With r²SCAN, we obtain for Ti2RuB2 (P4/mbm) a colour CIELAB (L*) of 79, a colour CIELAB (a*) of 1, a colour CIELAB (b*) of -1 and a colour CIELAB (C*) of 1.
With r2SCAN+rVV10, we obtain for PuTe (Pm-3m) a colour CIELAB (L*) of 62, a colour CIELAB (a*) of -1, a colour CIELAB (b*) of -3 and a colour CIELAB (C*) of 3.
With r²SCAN, we obtain for In14GaBi (P4/mmm) a colour CIELAB (L*) of 95, a colour CIELAB (a*) of -1, a colour CIELAB (b*) of 0.00 and a colour CIELAB (C*) of 1.
Calculations on YAu6Si2 (P4/mmm) with r²SCAN yield a colour CIELAB (L*) of 77, a colour CIELAB (a*) of 4, a colour CIELAB (b*) of 2 and a colour CIELAB (C*) of 4.
Calculations on BaMg4Si2 (Cmmm) with r²SCAN yield a colour CIELAB (L*) of 81, a colour CIELAB (a*) of 0.00, a colour CIELAB (b*) of -2 and a colour CIELAB (C*) of 2.
With r²SCAN, we obtain for TaNb2Mo2 (Cmcm) a colour CIELAB (L*) of 80, a colour CIELAB (a*) of 2, a colour CIELAB (b*) of 1 and a colour CIELAB (C*) of 2.
With r²SCAN, we obtain for Sc6Ga5Al (Immm) a colour CIELAB (L*) of 81, a colour CIELAB (a*) of 1, a colour CIELAB (b*) of 2 and a colour CIELAB (C*) of 2.
Calculations on Mg4Ag3Ga2 (C2/m) with r²SCAN yield a colour CIELAB (L*) of 89, a colour CIELAB (a*) of 1, a colour CIELAB (b*) of -1 and a colour CIELAB (C*) of 1.
With r²SCAN, we obtain for YNiGe2 (Cmcm) a colour CIELAB (L*) of 75, a colour CIELAB (a*) of 1, a colour CIELAB (b*) of 0.00 and a colour CIELAB (C*) of 1.
With r²SCAN, we obtain for K2LuIrO6 (Fm-3m) a colour CIELAB (L*) of 69, a colour CIELAB (a*) of 2, a colour CIELAB (b*) of -7 and a colour CIELAB (C*) of 7.
Calculations on SrPd2Ge (Pmmn) with r²SCAN yield a colour CIELAB (L*) of 80, a colour CIELAB (a*) of -3, a colour CIELAB (b*) of 13 and a colour CIELAB (C*) of 13.
With r²SCAN, we obtain for ScHf5C6 (C2/m) a colour CIELAB (L*) of 73, a colour CIELAB (a*) of 1, a colour CIELAB (b*) of 8 and a colour CIELAB (C*) of 8.
Calculations on CaLa2Sn9 (P4/mmm) with r²SCAN yield a colour CIELAB (L*) of 89, a colour CIELAB (a*) of 1, a colour CIELAB (b*) of 4 and a colour CIELAB (C*) of 4.
With r²SCAN, we obtain for LaZn5 (P6/mmm) a colour CIELAB (L*) of 84, a colour CIELAB (a*) of -5, a colour CIELAB (b*) of -1 and a colour CIELAB (C*) of 5.
With r²SCAN, we obtain for La3ZnIn2 (P4/mmm) a colour CIELAB (L*) of 83, a colour CIELAB (a*) of -6, a colour CIELAB (b*) of 4 and a colour CIELAB (C*) of 7.
With r²SCAN, we obtain for Cu4In (I4/m) a colour CIELAB (L*) of 80, a colour CIELAB (a*) of 26, a colour CIELAB (b*) of 5 and a colour CIELAB (C*) of 27.
With r²SCAN, we obtain for NdPtSb (P63mc) a colour CIELAB (L*) of 74, a colour CIELAB (a*) of 1, a colour CIELAB (b*) of 8 and a colour CIELAB (C*) of 8.
With r²SCAN, we obtain for La5Ga5Al2 (C2/m) a colour CIELAB (L*) of 78, a colour CIELAB (a*) of 2, a colour CIELAB (b*) of 2 and a colour CIELAB (C*) of 3.
Calculations on La2Pd3Zn4Al (P-4m2) with r²SCAN yield a colour CIELAB (L*) of 81, a colour CIELAB (a*) of 1, a colour CIELAB (b*) of 6 and a colour CIELAB (C*) of 6.
Calculations on La2Cu2Sn (Cmmm) with r²SCAN yield a colour CIELAB (L*) of 76, a colour CIELAB (a*) of 0.00, a colour CIELAB (b*) of -2 and a colour CIELAB (C*) of 2.
Calculations on Y4RhIn (F-43m) with r²SCAN yield a colour CIELAB (L*) of 77, a colour CIELAB (a*) of -3, a colour CIELAB (b*) of -4 and a colour CIELAB (C*) of 5.
Calculations on TiAgIn2 (P4/mmm) with r²SCAN yield a colour CIELAB (L*) of 77, a colour CIELAB (a*) of 2, a colour CIELAB (b*) of -4 and a colour CIELAB (C*) of 4.
With r²SCAN, we obtain for LaSc2Zr (R3m) a colour CIELAB (L*) of 83, a colour CIELAB (a*) of 1, a colour CIELAB (b*) of -1 and a colour CIELAB (C*) of 2.
With r²SCAN, we obtain for LuCuSn (P63/mmc) a colour CIELAB (L*) of 78, a colour CIELAB (a*) of 6, a colour CIELAB (b*) of 18 and a colour CIELAB (C*) of 19.